Computed values

When a surface Zr atom (bonded to 6 O, and to O of the adsorbate; 1.8 Å below the adsorbate-free surface's top heavy atom; one of 2 alike) beside reacted HCOOH (split into CHO2 (on Zr) and H (on O)) on hydroxylated (-111) face of monoclinic-phase ZrO2 bearing 4.5 bridging OH groups per square nanometer (surface coverage 0.75 nm⁻²) is calculated with PBEsol ΔSCF on r²SCAN+rVV10 geometries (remark: its lab check passed, but had no case like this; its calibration, in a metal, may not carry over; other products may be lower; less sure for a transition metal in a compound), the Zr 3d5/2 binding energy (referenced to the vacuum level of the adsorbate-free surface, calibrated to one measured line) is 185.91 eV.